Q: What does r2SCAN+rVV10 give for a free-standing (001) slab of monoclinic (P21/c) ZrO2 with 6 cation layers (2 added O (peroxo) per side per 27 Å² cell) (remark: not checked against measurements)?
A: The average Bader charge per cation in cation layer 1 from each surface, both sides averaged is 2.62 e, the average Bader charge per cation in cation layer 2 from each surface, both sides averaged is 2.67 e and the average Bader charge per cation in cation layer 3 from each surface, both sides averaged is 2.67 e.

Q: What does r2SCAN+rVV10 give for a Pca2_1 Hf0.5Zr0.5O2 (001) slab in vacuum (6 cation layers) (1 × (H⁺ attached to the negative side, F⁻ to the positive side) per 26 Å² cell, Hf and Zr occupying alternate planes, polar along c) (remark: not checked against measurements)?
A: The average Bader charge on the cations of cation plane 1, counting from the surface with positive polarization charge is 2.64 e, the average Bader charge on the cations of cation plane 2, counting from the surface with positive polarization charge is 2.67 e, the average Bader charge on the cations of cation plane 3, counting from the surface with positive polarization charge is 2.67 e, the average Bader charge on the cations of cation plane 4, counting from the surface with positive polarization charge is 2.67 e, the average Bader charge on the cations of cation plane 5, counting from the surface with positive polarization charge is 2.67 e and the average Bader charge on the cations of cation plane 6, counting from the surface with positive polarization charge is 2.62 e.

Q: What does r2SCAN+rVV10 give for an unsupported 6-cation-layer HfO2 (001) slab cleaved from the tetragonal P42/nmc phase (Miller indices referred to a 3.6 × 3.6 × 5.2 Å cell, under +3% biaxial strain, clean surfaces, symmetry-constrained) (remark: not checked against measurements; keeps its phase only while its symmetry is held)?
A: The average Bader charge per cation in cation layer 1 from each surface, both sides averaged is 2.60 e, the average Bader charge per cation in cation layer 2 from each surface, both sides averaged is 2.66 e and the average Bader charge per cation in cation layer 3 from each surface, both sides averaged is 2.67 e.